Calculated properties

a 5-layer stack of WS2 in AbA BcB AbA CaC AcA stacking (sites lettered from the bottom, anions in capitals) was studied in DFT-LDA (remark: not checked against measurements), where its interlayer gap d between layers 1 and 2 from the bottom, measured between facing atomic planes equals 2.936 angstrom, its interlayer gap d between layers 2 and 3 from the bottom, measured between facing atomic planes equals 2.940 angstrom, its interlayer gap d between layers 3 and 4 from the bottom, measured between facing atomic planes equals 2.942 angstrom and its interlayer gap d between layers 4 and 5 from the bottom, measured between facing atomic planes equals 2.949 angstrom.